Crystal & Case & Theory & Remark & 0 K thermochemical threshold energy [eV] \\
\hline
the gas-phase ion-pair formation e⁻ + BF3(NHMe2) → BF3⁻ + HNMe2⁺ + e⁻ & - & PBE0-D3(BJ)//ωB97X-D3(BJ) & not checked against measurements & 9.66 \\
OH⁻ + Ni DEA channel of gaseous Ni(OH) & - & B2GP-PLYP-D3(BJ)//ωB97X-D3(BJ) & not checked against measurements; the double hybrid and the other functionals disagree; spin-contaminated; an electronic state is unsure & 0.81 \\
the gas-phase dissociative ionization e⁻ + ZnEt(OiPr) → Zn(OiPr)⁺ + C2H5 + 2 e⁻ & - & PBE0-D3(BJ)//ωB97X-D3(BJ) & not checked against measurements & 10.86 \\
gas-phase dissociative ionization e⁻ + CoCp(CNMe) → Co(CNMe) + Cp⁺ + 2 e⁻ & CNMe: methyl isocyanide & r²SCAN-D4//ωB97X-D3(BJ) & not checked against measurements & 12.05 \\
SnCl$_4$⁻ + PH$_3$⁺ ion-pair channel of gas-phase SnCl$_4$(PH$_3$) under electron impact & - & B2GP-PLYP-D3(BJ)//ωB97X-D3(BJ) & not checked against measurements & 7.38 \\
the gas-phase dissociative ionization e⁻ + SnClI3 → SnClI2 + I⁺ + 2 e⁻ & - & B2GP-PLYP-D3(BJ)//ωB97X-D3(BJ) & not checked against measurements & 12.60 \\
the gas-phase dissociative electron attachment e⁻ + RhMe(CO)3 → RhMe(CO)2⁻ + CO & - & r²SCAN-D4//ωB97X-D3(BJ) & not checked against measurements & 0.11 \\
the gas-phase dissociative electron attachment e⁻ + GaCl2Br → GaCl2 + Br⁻ & - & ωB97M-V//ωB97X-D3(BJ) & not checked against measurements & 0.23 \\
gas-phase ion-pair formation e⁻ + Si(OH)(OtBu)2 → Si(OtBu)2⁺ + OH⁻ + e⁻ & - & B2GP-PLYP-D3(BJ)//ωB97X-D3(BJ) & not checked against measurements & 9.49 \\
electron-induced dipolar dissociation (DD) of an isolated MoCl molecule into Mo⁺ and Cl⁻ & - & r²SCAN-D4//ωB97X-D3(BJ) & not checked against measurements & 7.67 \\
the gas-phase dissociative ionization e⁻ + Ni(MeCp)F → NiF⁺ + MeCp + 2 e⁻ & - & r²SCAN-D4//ωB97X-D3(BJ) & not checked against measurements & 12.99 \\
Cl⁻ + SiClBr$_2$⁺ ion-pair channel of gas-phase SiCl$_2$Br$_2$ under electron impact & - & B2GP-PLYP-D3(BJ)//ωB97X-D3(BJ) & not checked against measurements & 8.61 \\